rock-salt PbS (Fm-3m) by HSE06 hybrid DFT -> calculated smallest direct gap 0.625 eV; vs lab value: smallest direct gap 0.41 eV (rocksalt, 300 K, direct)
S (P3121) by DFT (PBE) (remark: doubtful) -> lattice constant a 5.173 Å